Simulation summary

At the DFT (LDA) level, TaTiPd₂Si₄ in Pm, No. 6 shows a density of states within about 0.2 eV of the Fermi level of 0.353 states/eV per atom.
According to DFT-PBEsol, RbTi₂PCl₆ in P4/mmm, No. 123 (same cell size and shape as RbZr₂PCl₆) (remark: doubtful) has a density of states within about 0.2 eV of the Fermi level of 0.691 states/eV per atom and a largest spin moment on one atom of 1.097 μB.
According to r2SCAN+rVV10, VRuSi in P31m, No. 157 (same cell size and shape as WRuSi) (remark: doubtful: the average over energy may be far from the value at the Fermi level itself, and can even change the other way) has a density of states within about 0.2 eV of the Fermi level of 0.717 states/eV per atom.
At the DFT-PBE level, Co₂PtNi in Cmmm, No. 65 shows a density of states within about 0.2 eV of the Fermi level of 1.146 states/eV per atom, a mean Fermi velocity of 3.073 10⁵ m/s, a spin polarisation near the Fermi level of -70.99 %, a largest spin moment on one atom of 1.765 μB, a Drude plasma energy (mean over directions) of 6.165 eV and a resistivity times mean free path, ρλ (mean over directions) of 6.526 10⁻¹⁶ Ω m².
According to DFT-PBE, monoclinic CuF₂ (remark: not the ground state; doubtful) has a density of states within about 0.2 eV of the Fermi level of 0.215 states/eV per atom and a spin polarisation near the Fermi level of -87.06 %.
According to rVV10, Ge₂C₃ in R3m, No. 160 ((0001) biaxial strain, ε = -1%) has a density of states within about 0.2 eV of the Fermi level of 0.155 states/eV per atom, an energy relative to the unstrained cell of 2.306 meV/atom and a mean in-plane stress, positive in tension of -3.569 GPa.
At the DFT-PBE level, CrCoF₂Cl₂ in Cmmm, No. 65 shows a density of states within about 0.2 eV of the Fermi level of 0.688 states/eV per atom and a spin polarisation near the Fermi level of 100 %.
At the DFT-r2SCAN level, MgSnBi₂ in R3m, No. 160 (remark: doubtful) shows a density of states within about 0.2 eV of the Fermi level of 0.140 states/eV per atom.
According to DFT-PBEsol, HfZr₃WC₅ in R3m, No. 160 (uniaxial strain ∥ [112̄0]: -3%) has a density of states within about 0.2 eV of the Fermi level of 0.231 states/eV per atom, an energy relative to the unstrained cell of 15.81 meV/atom and a uniaxial stress, positive in tension of -14.21 GPa.
According to DFT (LDA), TaWS₃Te in P3m1, No. 156 has a density of states within about 0.2 eV of the Fermi level of 0.429 states/eV per atom.
At the DFT-PBEsol level, AgNiCu₂Al₄ in Pmmm, No. 47 ((001) biaxial strain, ε = +4.5%) shows a density of states within about 0.2 eV of the Fermi level of 0.254 states/eV per atom.
At the DFT-PBE level, Zr3CN2 in P-3m1 (-2% biaxial strain in the (0001) plane) shows a density of states within about 0.2 eV of the Fermi level of 0.287 states/eV per atom.
According to LAK, Sr₂TiBiO₆ in P4/mmm, No. 123 (remark: doubtful) has a density of states within about 0.2 eV of the Fermi level of 0.074 states/eV per atom.
According to PW91, Hf₂Zr₂CN₂ in R3m, No. 160 has a density of states within about 0.2 eV of the Fermi level of 0.410 states/eV per atom.
At the DFT-PBEsol level, CuAl₃ in P4/mmm, No. 123 shows a density of states within about 0.2 eV of the Fermi level of 0.300 states/eV per atom, a shear modulus (Hill average) of 56.69 GPa, a Young's modulus (Hill average) of 144.3 GPa, a Poisson's ratio (Hill average) of 0.273, a longitudinal speed of sound in a polycrystal of 6.640 km/s and a transverse speed of sound in a polycrystal of 3.712 km/s.
At the DFT-PBE level, InAlO3 in R3m (remark: doubtful) shows a density of states within about 0.2 eV of the Fermi level of 0.134 states/eV per atom.
According to revPBE+D3(BJ), Cu₂ZnSnO₄ in P4mm, No. 99 (under 3 GPa) has a density of states within about 0.2 eV of the Fermi level of 0.264 states/eV per atom.
According to PW91, TiGe₂ in Immm, No. 71 has a density of states within about 0.2 eV of the Fermi level of 0.577 states/eV per atom and a mean Fermi velocity of 5.416 10⁵ m/s.
At the DFT-PBE level, Fe₃Co in Cmmm, No. 65 shows a density of states within about 0.2 eV of the Fermi level of 1.006 states/eV per atom, a mean Fermi velocity of 3.109 10⁵ m/s, a spin polarisation near the Fermi level of 1.16 % and a largest spin moment on one atom of 2.343 μB.
According to DFT-PBEsol, hexagonal NiSe in P63/mmc (at 7.5 GPa) has a density of states within about 0.2 eV of the Fermi level of 0.591 states/eV per atom and a mean Fermi velocity of 4.373 10⁵ m/s.
According to DFT-r2SCAN, Zr₂TiPtSi₄ in Pm, No. 6 ((001) biaxial strain, ε = -1%) (remark: doubtful: the average over energy may be far from the value at the Fermi level itself, and can even change the other way) has a density of states within about 0.2 eV of the Fermi level of 0.417 states/eV per atom.
At the DFT-PBEsol level, TaWCSi in C2/m shows a density of states within about 0.2 eV of the Fermi level of 0.402 states/eV per atom.
At the r2SCAN+rVV10 level, GeSiCSn in R3m shows a density of states within about 0.2 eV of the Fermi level of 0.186 states/eV per atom.
At the DFT-PBE level, Fe₂GaP in P2₁, No. 4 shows a density of states within about 0.2 eV of the Fermi level of 0.818 states/eV per atom, a spin polarisation near the Fermi level of -62.65 % and a largest spin moment on one atom of 1.021 μB.